Mo (Im-3m), randomly placed Ar atoms on Mo sites, 3.0 per 100 lattice sites, atoms at rest, averaged over directions by PBEsol + Kubo-Greenwood => residual resistivity 25.7 μΩ cm, residual resistivity per defect concentration 8.6 μΩ cm per % of sites
reactant complex (RC) for the abstraction Pt(CH₃)₂(CO)₂(g) + OH(g) → Pt(CH₂)(CH₃)(CO)₂(g) + H₂O(g), doublet spin state by ωB97X-D3(BJ) => C-H distance (bond that the reaction breaks) 1.10 Å, C-H Mayer bond order (bond that the reaction breaks) 0.95, O-H distance (bond that the reaction forms) 2.87 Å, O-H Mayer bond order (bond that the reaction forms) 0.00
amorphous In-Ga-Zn-O (In:Ga:Zn = 2:3:1), Ga atom (bonded to 5 O; 3.34 Å from the defect) at interstitial H (charge -1; as a hydroxyl; nearest metals Zn at 2.2 Å, In at 2.4 Å, In at 2.6 Å, In at 2.8 Å and Ga at 3.3 Å) by DFT-r2SCAN (remark: not checked against measurements; a learned potential made the glass; metals trap two of the electrons, and in HSE06 such forms are almost never as stable as charge +1; without the cell's charged background, about 0.2 eV higher per unit of positive charge; with the core hole its sign may differ) => initial-state Ga 1s binding-energy shift (relative to its element's mean in the defect-free film) 0.02 eV, initial-state Ga 1s binding-energy shift (relative to the same atom without the defect) -0.09 eV
In-Zn-O in the amorphous phase (In:Zn at. ratio 1:2), In atom (bonded to 4 O and 1 H; to 5 O without the defect; 1.96 Å from the defect) at an O vacancy holding one H (charge +1; as H on metal; the missing O was bonded to 2 In and 2 Zn; nearest metals Zn at 1.9 Å, In at 2.3 Å, Zn at 2.6 Å, In at 2.7 Å and Zn at 3.1 Å) by DFT-r2SCAN (remark: not checked against measurements; a learned potential made the glass; without the cell's charged background, about 0.2 eV higher per unit of positive charge; with the core hole its sign may differ) => initial-state In 1s binding-energy shift (relative to its element's mean in the defect-free film) 0.35 eV, initial-state In 1s binding-energy shift (relative to the same atom without the defect) 0.47 eV
hydroxylated wurtzite ZnO(0001), with 5.6 bridging OH per nm², C atom (in C4H12InN2; bonded to 3 H and N; C-N 1.46 Å; one of 2 alike) of the adsorbed product of the step O-H* + In(NMe2)3 → O-In(NMe2)2* + HNMe2, coverage 0.92 per nm² by PBEsol ΔSCF on r2SCAN+rVV10 geometries (remark: its lab check passed, but had no case like this; the slab has an unscreened polarization field; the slab's own field lowers the top's lines by roughly 0.2 eV against the substrate's; the product may have lower forms) => core-level C 1s binding energy (from the vacuum level of the adsorbate-free surface, calibrated to one measured line) 288.80 eV
gas-phase conversion of Ru(NH₂)₂Cl₂ to Ru(NH₂)₃Cl via protonolysis by NH₃ with release of HCl by PW6B95-D3(BJ)//ωB97X-D3(BJ) (remark: the same calculation in ωB97M-V missed its lab check on transition metals' reaction enthalpies) => reaction enthalpy at 298 K 48.3 kJ/mol
GaAs, Cu_Ga, total spin moment of 1 μB in the -1 charge state and 0 μB in the -2 charge state by DFT-r2SCAN => mass-weighted displacement ΔQ between the charge states (-1/-2) 1.55 amu^½ Å, largest displacement of an atom between the charge states (-1/-2) 0.05 Å
Al(N(CH₃)₂)2(Cp)* → Al(N(CH₃)₂)(Cp)* + N(CH₃)₂* on the Al/Ir-terminated IrAl(110) surface by harmonic transition-state theory on r2SCAN+rVV10//rev-vdW-DF2 (remark: the same calculation in rev-vdW-DF2 missed its lab check on barriers; an adsorbate's ring lies on the surface, and has nearly left its metal) => log10 of the forward rate constant in s⁻¹ (200 °C) 1.1, log10 of the forward rate constant in s⁻¹ (300 °C) 3.3, log10 of the forward rate constant in s⁻¹ (400 °C) 4.8, log10 of the backward rate constant in s⁻¹ (300 °C, per site at unit coverages) 3.1
β-Ga2O3 (C2/m) with V on 8.33% of the Ga sites (3.2×10²¹ cm⁻³), periodic array of neutral dopants, site beside 6 O, at the undoped r2SCAN lattice, no spin-orbit coupling by LAK on r2SCAN geometries (remark: not checked against measurements) => shift on doping of the lowest level into which the conduction band edge splits (majority spin) 0.206 eV, spectral weight of the lowest level into which the conduction band edge splits (majority spin) 88 %, shift on doping of the second-lowest level into which the conduction band edge splits (majority spin) 0.391 eV, spectral weight of the second-lowest level into which the conduction band edge splits (majority spin) 8 %
low-density a-InGaZnO₄ (ρ = 4.75 g/cm³), In atom (bonded to 3 O and 1 H; to 4 O without the defect; 1.87 Å from the defect) at an O vacancy with one H 4.3 Å away (charge +1; as H on metal; the missing O was bonded to 2 In and 1 Ga; the metals nearest to the vacant site are Ga at 1.9 Å, In at 2.4 Å, In at 2.9 Å, Zn at 3.3 Å and Zn at 4.0 Å) by HSE06 on r2SCAN geometries (remark: such values missed their lab check, which had only other elements; a learned potential made the glass) => quadrupole coupling C_Q of ¹¹⁵In 345 MHz
Mg-doped polar orthorhombic Hf₀.₂₅Zr₀.₇₅O₂ (Pca2₁) with Mg on 6.25% of cation sites and charge-compensating vacancies on 3.12% of O sites, zero stress, one Zr₂₃Hf₇Mg₂O₆₂ SQS supercell, coherent switching path through the t-phase by DFT (LDA) (remark: not checked against measurements) => switching barrier 18.1 meV per formula unit, energy of the reversed state relative to the start, with the dopants left in place 6.0 meV per formula unit, spontaneous polarization (half the charge switched along c) 47.1 μC/cm²
SiH₄ on Si-terminated tetragonal MoSi₂(112) with 6.5 preadsorbed I atoms per nm², slab area 1.24 × 10⁻¹⁴ cm² per cell by RPBE//rev-vdW-DF2 (remark: the same calculation in rev-vdW-DF2 missed its lab check on clean surfaces; the surface itself rearranges; the layer has a lower arrangement that the search missed) => adsorption energy (negative if bound) 0.34 eV, change in adsorption energy from the clean surface (positive if weaker) 0.24 eV
In-Zn-O in the amorphous phase (In:Zn at. ratio 1:3), O atom (bonded to 4 Zn at 1.93 to 2.03 Å), melt-quench model no. 6, without defects by HSE06 on r2SCAN geometries (remark: such values missed their lab check; a learned potential made the glass) => quadrupole coupling C_Q of ¹⁷O -2.01 MHz
a-HfF₄, reaction Hf(OCH3)3* + F* + CH3OH(g) → Hf(OCH3)4* + HF(g) at a top Hf atom (originally bonded to 6 F), periodic surface cell, 1.39 nm² in area by RPBE//r2SCAN+rVV10 (remark: not checked against measurements; a state may be metastable; one site of one small amorphous model) => reaction energy of the ligand's uptake 1.05 eV
CoSi₂(111) (bare, Si-Co-Si termination), surface Si atom (bonded to 3 Co and 2 Si, and to Cl of the adsorbate; 0.1 Å below the adsorbate-free surface's top heavy atom; one of 2 alike) beside intact adsorbed SnCl4, surface concentration Γ = 0.91 nm⁻² by r2SCAN on r2SCAN+rVV10 geometries (remark: partly dissociated, with a bond stretched by over 18%; at best metastable, as a reacted form is lower) => Bader charge of Si (ground state) 0.86 e, Bader charge of Si (with the core hole, counting its charge) -0.09 e
(111) face of TiN with NH filling all positions of the missing next nitrogen layer, N atom (in C4H12NSi; bonded to 2 C and Si) of the adsorbed product of the step N-H* + SiH2(NEt2)2 → N-SiH2(NEt2)* + HNEt2, surface concentration Γ = 1.08 nm⁻² by r2SCAN on r2SCAN+rVV10 geometries (remark: an idealized termination; the product may have lower forms; the hole is probably overscreened in this small cell) => Bader charge of N (with the core hole, counting its charge) -1.32 e, adsorbate's gain of Bader electrons with the core hole (which overstates the charge transfer) 0.37